Calculations on the gas-phase dissociative ionization e⁻ + TeH(vinyl) → TeH⁺ + C2H3 + 2 e⁻ with PBE0-D3(BJ)//ωB97X-D3(BJ) (remark: not checked against measurements) yield a thermochemical reaction threshold ΔE(0 K) of 11.63 eV. With scalar-relativistic r2SCAN, we obtain for an isolated Sb⁰–Cs⁰ atom pair (lowest electronic state found, positive if the Cs end is positive) a dipole moment μ at an interatomic distance of 0.8 Å of -1.01 D, a dipole moment μ at an interatomic distance of 0.9 Å of 0.83 D, a dipole moment μ at an interatomic distance of 1 Å of 1.71 D, a dipole moment μ at an interatomic distance of 1.1 Å of 2.98 D, a dipole moment μ at an interatomic distance of 1.2 Å of 3.93 D and a dipole moment μ at an interatomic distance of 1.3 Å of 4.50 D. With optB88-vdW//rev-vdW-DF2, we obtain for the fragmentation of surface-bound Mo(PF$_3$)$_5$ into surface-bound Mo(PF$_3$)$_4$ and PF$_3$ on the silicon-terminated (10$\bar{1}$1) face of MoSi$_2$ in its hexagonal form (remark: the same calculation in rev-vdW-DF2 missed its lab check) a barrier height from the adsorbed reactant to the transition state of 0.74 eV. Calculations on interstitial F in 4H-SiC (space group P63mc) (in the lowest form on its migration path) with DFT (PBEsol) (remark: a rival form or path lies close; not checked against measurements) yield a minimum principal component of the elastic dipole tensor, charge state -1, Fermi level at the valence band maximum (positive for expansion) of 10.6 eV, an elastic dipole P$_{mid}$ (intermediate eigenvalue, positive for outward expansion of the crystal), charge -1, E$_F$ = VBM of 10.6 eV and a maximum principal elastic dipole, charge -1, E$_F$ − E$_{VBM}$ = 0 (positive for expansion) of 15.4 eV. Calculations on MoCl5 adsorbed on a full inhibitor layer of acetylacetone (enol) (bound by Hacac + OH* → C5H7O2* + H2O; 3.0 per nm²), less one molecule per cell, on hydroxylated monoclinic ZrO2(-111), with 4.5 bridging OH per nm² (1.33 nm² cell) with r2SCAN+rVV10 (remark: not checked against measurements; the reference layer relaxed to a lower form) yield a molecular adsorption energy (negative if bound) of -0.78 eV. Calculations on the gas-phase reaction [InH2Et]2 → 2 InH2Et with a collision-limit estimate on ωB97M(2)//PBE0-D3(BJ) (remark: not checked against measurements) yield a maximum possible log10 k∞ at 200 °C, k∞ in s⁻¹ of 8.1, a maximum possible log10 k∞ at 300 °C, k∞ in s⁻¹ of 10.1 and a maximum possible log10 k∞ at 400 °C, k∞ in s⁻¹ of 11.6. Calculations on SrTiO$_3$ in the perovskite structure with 2 La and 2 Ga substituting for Sr and Ti, respectively, per 8 f.u. (one quasi-random cell, stress-free) with DFT (PBEsol) (remark: not checked against measurements) yield an energy measured from the phase-separated perovskites 0.75 SrTiO$_3$ + 0.25 LaGaO$_3$ of 6.1 meV per formula unit. Calculations on single V atom on freestanding pristine monolayer 1H-WS$_2$ with HSE06+rVV10 on r2SCAN+rVV10 geometries (remark: the same calculation in r2SCAN+rVV10 missed its lab check; a lower state that displaces an atom of the sheet isn't counted) yield an E$_b$ at the lowest-energy site, relative to the free atom (positive = bound) of 1.52 eV. Calculations on gaseous WCl5(NCO)⁻ (doublet, anion of: pentachloro(isocyanato)tungsten) with ωB97X-D3(BJ) yield a largest Cl–W–N bond angle of 180 deg. With ωB97X-D3(BJ), we obtain for the reactant complex of the gas-phase reaction Si(CH3)3(N(CH3)2) + Si(OOH)(OSiH3)3 → Si(CH3)3(OOSi(OSiH3)3) + HN(CH3)2 (singlet; second reactant: a molecular model of a hydroperoxide; surface modeled: silica) a ΔS with respect to the free reactants at 298 K and 1 bar of -208.0 J/(mol K) and a Σq_Hirshfeld (atoms of reactant 1) of 0.14 e. With r2SCAN+rVV10//rev-vdW-DF2, we obtain for the reaction CH3NCH* → CH3NC* + H* on Si/Ti-terminated C54-TiSi2(131) (axes a < b < c) (remark: the same calculation in rev-vdW-DF2 missed its lab check) a barrier height from the adsorbed reactant to the transition state of 0.85 eV. Calculations on the Ni(CO)$_4$ adsorbate on the NiAl(110) slab with mixed Al–Ni termination and a pre-existing adlayer of 3.2 CH$_3$ units per nm² (0.94 nm² cell) with optB88-vdW//rev-vdW-DF2 (remark: the same calculation in rev-vdW-DF2 missed its lab check on clean surfaces; it may split as it lands; it binds differently on the clean surface) yield a ΔΔE_ads vs. clean surface (positive = weaker binding) of -1.22 eV.